First-principles data

Al2O3/GaN(0001) stack, N vacancy (charge +3; 0.9 Å into the GaN from the interface at the N face (000-1) of GaN; nearest its centre are Ga at 2.4 Å, Ga at 2.4 Å and Ga at 2.5 Å) in a stack
functional: PBEsol on HSE06 geometries
remark: atoms' shifts narrowly missed their lab check; one small model of the interface; the glass has partly ordered
change in N 1s binding energy on introducing the defect (initial-state model, 3-atom average for the lower-valued of 2 kinds of site 3.2 Å from the defect centre): 1.29 eV
defect-induced ΔEB(N 1s) (initial state, averaged over 4 atoms 3.2 Å from the defect center, higher of 2 distinct values there): 1.38 eV
mean defect-induced chemical shift of the nitrogen 1s binding energy (initial state, 2 atoms at 3.3 Å from the defect centre): 1.35 eV
defect-induced Ga 2p core-level binding-energy shift without final-state effects, for an individual atom 3.3 Å from the defect centre: 1.21 eV